Simulation summary

crystal	system	method	remark	result
OH-terminated amorphous SiO2 (4.1 OH nm⁻²)	reaction O-H* + Ir(acac)3 → O-Ir(acac)2* + Hacac (Ir(acac)3 = tris(acetylacetonato)iridium) at a full inhibitor layer of (dimethylamino)trimethylsilane (bound by SiMe3(NMe2) + H* → SiC3H9* + C2H7N; 2.8 per nm²), 1.45 nm² cell	r2SCAN+rVV10	not checked against measurements; crowded by its periodic images; from a constrained structure, not a true saddle; one patch of a glass that a learned potential made; the slab has a lower form	activation energy from the adsorbed state 4.65 eV
Si(111), with one H on each top Si atom	etch step (*Si)GeF3 + HF(g) + H2O(g) → *SiH + GeF4(g) + H2O(g) (HF breaking the last Ge-Si back bond, with H2O as the proton's relay), 1.15 nm² cell	RPBE//r2SCAN+rVV10	r2SCAN+rVV10 missed its lab check on barriers	activation barrier relative to the adsorbed state 2.31 eV; ETS relative to the separated reactants 1.96 eV; reverse barrier from the adsorbed products 1.76 eV